G0W0 with the Bethe-Salpeter equation (from r²SCAN) gives Be₁₅Al₄O₂₁ (P31m, No. 157) a calculated optical gap by G0W0 and the Bethe-Salpeter equation of 8.25 eV and a calculated binding energy of the exciton that the optical gap counts of 0.79 eV.